* YHfN₂ (R-3m): r2SCAN calculated density 9.52 g/cc, E_hull (compound itself excluded from the hull) -17 meV per atom, atomisation energy per atom 6.99 eV/atom, DOS(EF) 0.21 per eV per atom
* Ca₂Mn₂Ni₁₅ (R-3m): r2SCAN calculated density 7.37 g/cc, E_hull (compound itself excluded from the hull) 34 meV per atom, atomisation energy per atom 4.33 eV/atom, DOS(EF) 0.94 per eV per atom